Simulation summary

Ba₄RhAsBrCl [P2/m] was studied in DFT-HSE06 (remark: doubtful: it includes the strain energy of another functional's geometry), where its ΔE_mix vs. P2/m Ba₄RhAsBr₂ and P2/m Ba₄RhAsCl₂ equals -1.413 meV atom⁻¹.